Calculated properties

Task: estimate the DFT-r2SCAN result for orthorhombic NbO(AsO4) in P212121.
Answer: bulk modulus 54 GPa

Task: estimate the r2SCAN+rVV10 result for Be4TeS3 in I-42m.
Answer: bulk modulus 86 GPa

Q: What does r2SCAN+rVV10 give for cubic RuTeSe in P213?
A: The bulk modulus is 137 GPa.

Q: What does r2SCAN+rVV10 give for rhombohedral ordered ZnSe0.5S0.5 in R3m?
A: The bulk modulus is 74 GPa.

Task: estimate the DFT-r2SCAN result for monoclinic Sc2WC3 in C2/m.
Answer: bulk modulus 210 GPa

Task: estimate the DFT-r2SCAN result for AgPd4O5 in P42/m.
Answer: bulk modulus 157 GPa

Q: What does r2SCAN+U give for Na6Cu3Ti2GeO12 in P-1?
A: The bulk modulus is 107 GPa.

Task: estimate the DFT-r2SCAN result for VCoSi in F-43m.
Answer: bulk modulus 209 GPa

Q: What does DFT-r2SCAN give for Li2BaW2O8 in C2/c?
A: The bulk modulus is 35 GPa.

Q: What does DFT-PBEsol give for rhombohedral Ni3B in R-3c?
A: The bulk modulus is 218 GPa.

Task: estimate the DFT-r2SCAN result for ZrVSn in I4/mmm.
Answer: bulk modulus 109 GPa

Task: estimate the r2SCAN+U+rVV10 result for cubic Ni6PtO8 in Fm-3m.
Answer: bulk modulus 183 GPa